DFT results

crystal	space group	system	method	remark	result
H-covered Si(110) surface	-	band of the Si-H stretch of SiH bonded to Ge and two Si (one mode per cell) at the reacting site after the step H* + H* → H2(g) (at two bonded surface atoms (Ge-H and Ge-H)), 1.3 nm² surface cell	PBEsol	the product may have lower forms	harmonic wavenumber 2061 cm⁻¹
quartz (SiO2)	P3_221	complex of C at the O position and a F interstitial (C_O–F_i), charge +1, C1 symmetry, local vibrational mode: the highest of 2, mainly a stretch of F-C	RPBE at r2SCAN's lattice	its lab check passed, but had no case like this	harmonic wavenumber 1298 cm⁻¹
β-Si3N4(0001) functionalized with NH2 at 6.0/nm² and NH at 6.0/nm²	-	gain peak (mostly the symmetric N-H stretch of weakly hydrogen-bonded NH2 bonded to Si) in the infrared difference spectrum (after less before, reacting groups only, field normal to the surface, 20 cm-1 line width) of the step N-H* + SiMe3Cl → N-SiMe3* + HCl, 1.5 nm² surface cell	r2SCAN+rVV10	such values missed their lab check in r2SCAN+rVV10; the product may have lower forms	harmonic wavenumber 3515 cm⁻¹
4H-SiC	P63mc	P on Si's site next to interstitial C, 4H polytype, charge -1, C1 but nearly Cs symmetry, local vibrational mode: the 2nd highest of 3, shared by the defect's C and P	r2SCAN	-	harmonic wavenumber 1051 cm⁻¹; ω_harm (¹²C → ¹³C at the defect's C) 1035 cm⁻¹; ω_harm (¹²C → ¹³C at one C 1.45 Å from defect C) 1036 cm⁻¹
bare Ru(0001)	-	band of the C-H stretch of CH3 bonded to Ru and Si (the 2nd highest in wavenumber of 3 such; one mode per cell) at the reacting site before the step Cl* + SiMe3* → SiMe3Cl (earlier: SiMe3Cl dissociates at its bond to Cl), 1.0 nm² cell	PBEsol	such values missed their lab check in r2SCAN+rVV10	harmonic wavenumber 2419 cm⁻¹
2H-AlN	-	complex of a N vacancy and a H interstitial (V_N–H_i), charge 0, Cs symmetry, local vibrational mode: the highest of 3, an asymmetric Al-H-Al stretch	HSE06 at r2SCAN's lattice	rough, as the stretch pulls hard on its neighbours	harmonic wavenumber 2179 cm⁻¹
(0001)-oriented α-Al2O3 with a hydroxylated surface (15.3 bridging OH sites/nm²)	-	band of the bend of OH bonded to two Al (mixed with the symmetric N-C stretch of CH3 bonded to N; rock of CH3 bonded to N; the higher in wavenumber of 2 such; 2 modes per cell) at the reacting site after the step O-H* + SiMe2(NMe2)2 → O-SiMe2(NMe2)* + HNMe2, 1.4 nm² surface cell	rev-vdW-DF2	such values missed their lab check in r2SCAN+rVV10; the product may have lower forms	ω_harm (intensity-weighted mean) 989 cm⁻¹
hydroxylated monoclinic HfO2(-111) with terminal and bridging OH densities of 2.3 and 2.3 nm⁻² respectively	-	band of the antisymmetric C-H stretch of CH3 bonded to C (2 modes per cell) at the reacting site after the step O-H* + ZnEt2 → O-ZnEt* + C2H6, 1.3 nm² surface cell	rev-vdW-DF2	such values missed their lab check in r2SCAN+rVV10; the product may have lower forms	ω_harm (intensity-weighted mean) 2959 cm⁻¹
wurtzite GaN	P6_3mc	F interstitial (F_i), charge -1, C3v symmetry, local vibrational mode: the highest of 4 found about its light atoms, mostly of atoms other than the defect's F	PBEsol at r2SCAN's lattice	further local modes may be missing	harmonic wavenumber 788 cm⁻¹